Simulation summary

1. isolated neutral Lu–Au atom pair, lowest electronic state found, spin-unrestricted: scalar-relativistic r²SCAN (remark: spin-contaminated, so the true ground state's may differ) net number of unpaired spins (0.6 Å apart) 0.00
2. SiO₂/4H-SiC(11-20), Si atom (bonded to 4 C at 1.83 to 1.89 Å; 2.7 Å from the defect's centre; 5.0 Å into the 4H-SiC from the interface) at interstitial C (charge +2; 7.3 Å into the 4H-SiC from the interface) in a stack: PBEsol ΔSCF on HSE06 geometries (remark: atoms' shifts narrowly missed their lab check; one small model of the interface; the frozen core made Si's shifts 12% too large in test molecules) core-level Si 2p binding-energy shift (relative to the same atom without the defect) 1.06 eV, initial-state part of the Si 2p shift (relative to the same atom without the defect) 1.18 eV, final-state (screening) part of the Si 2p shift (relative to the same atom without the defect) -0.12 eV